First-principles data

TiAg2Al (Fm-3m) by DFT-HSE06 => density of states N(E) averaged over approximately EF ± 0.2 eV 0.410 states/eV per atom, mean Fermi speed 5.385 10⁵ m/s, Hill-averaged shear modulus GH 32.26 GPa, modulus of elasticity (Hill average) 89.00 GPa, elastic stiffness constant C11 132.2 GPa, elastic stiffness constant C12 118.5 GPa